Simulation summary

| compound | symmetry | case | functional | remark | ionization energy [eV] | experimental value |
|---|---|---|---|---|---|---|
| MnGa₂O₄ (manganese gallate) | C2/m, monoclinic | (010) slab, 7.5 Å thin film | BEEF-vdW | not the ground state | 4.81 | - |
| (101)-oriented rutile tin dioxide surface | P4₂/mnm, tetragonal | 8.0 Å thin film | DFT (PBEsol) | - | 7.25 | SnO2 (P42/mnm): ionisation energy 7.9 eV |
| (101̄1)-oriented Be₂MgN₂ surface | P3̄m1, trigonal | 13.6 Å thin film | r²SCAN+D3(BJ)-ATM | - | 4.11 | - |
| (100)-oriented ScGeTaO₆ surface | P4₂nm, tetragonal | 9.3 Å thin film | DFT (LDA) | - | 8.02 | - |
| KAl2NbO6 | C2/c | (001) surface, 11.3 Å film | DFT (LDA) | - | 6.05 | - |
| (112̄0)-oriented TlHgRbCl₆ surface | P312, trigonal | 13.6 Å thin film | hybrid DFT (HSE06) | - | 8.34 | - |
| (110)-oriented Pb₄SSe₂Te surface | P4/mmm, tetragonal | 15.4 Å thin film | hybrid DFT (HSE06) | - | 4.51 | - |
| LuScO₃ (lutetium scandate) | P6₃/mmc, hexagonal | (112̄0) slab, 7.0 Å thin film | TM | - | 4.84 | - |